DFT results

| Crystal | Space group | Functional | Fermi-level density of states g(EF) in the presence of SOC [per eV per atom] |
|---|---|---|---|
| YbOs2P2 | I4/mmm | DFT-r2SCAN | 0.72 |
| Co3 Fe1 Sb12 | No. 148 | DFT-r2SCAN | 0.006 |